bare Mo(110) versus hydroxylated monoclinic ZrO2(-111), with 4.5 bridging OH per nm², initial uptake of MoO2Cl2 after the inhibitor acetylacetone (enol) (100 Pa; a layer with a one-molecule gap in each cell wherever it stays), precursor at 10 Pa / transition-state theory on rev-vdW-DF2//r2SCAN+rVV10 (no better than guessing on published processes) (remark: this method missed its lab check on sticking probabilities; first steps on ideal surfaces, not a film's selectivity; this approach missed its lab check on selectivity; uptake on Mo(110) may be too high; uptake on ZrO2 is rough) / orders of magnitude by which uptake on Mo(110) is faster than on ZrO₂ at 250 °C 0.0 / orders of magnitude by which uptake on Mo(110) is faster than on ZrO₂ at 400 °C 0.0